HSE06 on r²SCAN geometries gives an O atom (bonded to 1 In, 1 Ga and 1 Zn; 3.42 Å from the defect) at an O vacancy (charge +2; the missing O was bonded to 2 In and 1 Ga; nearest metals In at 2.2 Å, Ga at 2.3 Å, In at 2.4 Å, In at 3.3 Å and Ga at 3.6 Å) in low-density amorphous structure of InGaZnO4 at 5.53 grams per cubic centimetre (remark: such values missed their lab check; a learned potential made the glass) a quadrupole coupling C_Q of ¹⁷O of 5.76 MHz.
DFT-r2SCAN predicts that an O atom (bonded to 3 In; 1.71 Å from the defect) at interstitial H (charge +1; as a hydroxyl; nearest metals In at 2.4 Å, In at 2.4 Å, In at 2.8 Å, In at 2.9 Å and In at 3.3 Å) in amorphous In2O3 (remark: such values missed their lab check; a learned potential made the glass) has a quadrupole coupling C_Q of ¹⁷O of 3.94 MHz and a field-gradient asymmetry η of 0.36.